Simulation summary

HgZn2(PO4)2 (P-1) was studied in HSE06, where its calculated minimum direct band gap equals 4.95 eV and its calculated SOC-corrected band gap equals 4.72 eV.

Sc(SO4)Cl (Pnma) was studied in HSE06, where its calculated minimum direct band gap equals 5.89 eV.

Within r2SCAN+rVV10, Rb$_{4}$Au$_{3}$Cl (Im$\bar{3}$m) is found to have a calculated minimum direct band gap of 1.39 eV.

NaLiZnTe$_{2}$ (I$\bar{4}$m2) was studied in HSE06, where its calculated minimum direct band gap equals 2.21 eV.